* Al4NP2Sb (No. 115), (110) biaxial strain, ε = +0.8%: HSE06 hybrid DFT calculated minimum direct band gap 0.767 eV, E(ε) − E(0) 1.175 meV atom⁻¹, average in-plane normal stress (+ tensile, − compressive) 1.228 GPa
* SrAg5 (No. 216): r2SCAN+SOC mean density of states in a window of roughly ±0.4 eV centred on E_F 0.427 states/eV per atom
* CdHgZn2S4 (No. 160): r2SCAN meta-GGA (remark: without LO-TO splitting) highest phonon wavenumber at q = 0 (without LO–TO splitting) 334 cm-1
* Li2CdSnS3Se (No. 8): HSE06 hybrid DFT mean bond length between the Li site and its 4 nearest neighbours 2.458 Å
* YScIn2N4 (No. 8): HSE03 calculated minimum direct band gap 2.113 eV
* TiPt2Se4Te2 (No. 164), +2% strain along [11-20], no Poisson relaxation: r2SCAN+D3(BJ) avg. NN distance r_NN 2.585 Å, minimum distance from Pt to its nearest neighbors 2.549 Å, maximum first-shell bond length around platinum 2.635 Å
* Co2PdSn4 (R-3m): r2SCAN meta-GGA (remark: without LO-TO splitting) highest phonon wavenumber at q = 0 (without LO–TO splitting) 213 cm-1
* InTaO4 (No. 88): HSE06 hybrid DFT lowest ω_opt(Γ) (< 0 if imaginary) -47.79 cm-1
* Pb4CdS4Se (No. 160): SevenNet-l3i5 (machine-learned potential) Voigt–Reuss–Hill shear modulus 19.86 GPa, Hill Young's modulus E_H 52.30 GPa, elastic stiffness coefficient c11 74.98 GPa, elastic stiffness coefficient c12 39.40 GPa, elastic stiffness coefficient c13 35.42 GPa, elastic stiffness coefficient c33 60.91 GPa
* NbNi (No. 11), same cell size and shape as MoNi: DFT (PBEsol) resistivity ρ at 300 K 20.6 μΩ cm; vs measured: unstrained NbNi (amorphous): resistivity 195 μΩ cm (metallic glass)
* Y2RhGe (No. 38): r2SCAN meta-GGA density 6.604 g/cm^3, avg. NN distance r_NN 2.793 Å, lattice constant a 4.105 Å, cell parameter along the b axis 4.062 Å, lattice parameter c 10.66 Å, mean bond length between the Rh site and its 9 nearest neighbours 2.916 Å
* Al3Tl2P3S3 (Pm): PET-OMAD-S+D3(BJ) (machine-learned potential) compression modulus 47 GPa
* Sc2Zr2Si3GeAs4 (No. 42): DFT (PBEsol) v_t (polycrystal) 2.937 km/s, Debye temperature from elastic wave velocities 373.7 K
* monoclinic Y2O3 (C2/m), +0.75% uniaxial strain along [100]: HSE06 hybrid DFT calculated E_gap 5.62 eV; vs measured: unstrained Y2O3 (Ia-3): band gap 5.6 eV (approximate)
* Sr2AgAuO4 (No. 12), (100) biaxial strain, ε = -0.5%: r2SCAN meta-GGA calculated minimum direct band gap 1.052 eV
* Ba3SrGe2Te8 (No. 6): B3LYP calculated E_gap 1.56 eV